Holes in AlF3 (space group Im-3) was studied in r2SCAN+SOC (remark: The holes are so heavy that they may hop rather than move in bands, which the calculation assumes), where its highest power factor over relaxation time (300 K) equals 28 ×10¹⁰ W/(m K² s), its highest power factor over relaxation time (600 K) equals 37 ×10¹⁰ W/(m K² s) and its highest power factor over relaxation time (900 K) equals 38 ×10¹⁰ W/(m K² s).